First-principles data

hybrid DFT (HSE06) run on 4H-silicon carbide, carbon antisite on the silicon site paired with a nitrogen dopant on a carbon site, 4H polytype, charge 0, spin 1/2, on the hexagonal site of C and the quasi-cubic site of Si, about Cs symmetry, nucleus: C with 1 C at 1.57 Å and 3 Si at 1.91 to 1.93 Å, 1.57 Å from the atom with the most spin finished: isotropic ¹³C hyperfine coupling a = -22.1 MHz, axial ¹³C hyperfine coupling b (A∥ = a + 2b) = 1.41 MHz, net spin on the atom (in its Voronoi cell) = 0.013 electrons, net s spin on the atom (in its PAW sphere) = -0.004 electrons, net p spin on the atom (in its PAW sphere) = -0.010 electrons
hybrid DFT (HSE06) run on cubic diamond (carbon), substitutional germanium atom paired with a substitutional magnesium atom, charge -1, spin 1/2, about Cs symmetry, nucleus: C with 3 C at 1.45 to 1.53 Å and 1 Mg at 1.84 Å, 2.25 Å from the atom with the most spin finished: isotropic ¹³C hyperfine coupling a = 131 MHz, axial ¹³C hyperfine coupling b (A∥ = a + 2b) = 39.6 MHz, net spin on the atom (in its Voronoi cell) = 0.316 electrons, net s spin on the atom (in its PAW sphere) = 0.024 electrons, net p spin on the atom (in its PAW sphere) = 0.212 electrons